Computed values

Compound, Symmetry, Method, Magnetic moment per atom [μ_B/atom]
La₃PdAg₂In₃, "P-62m, hexagonal", PBEsol, 0.00